formula & symmetry & method & density [g/cm³] & energy above competing phases [meV/atom] & cohesive energy [eV/atom] & states at Fermi level [per eV per atom] \\
\hline
Ti12SiN16 & I-43m & r²SCAN & 4.73 & 36 & 6.46 & 0.29 \\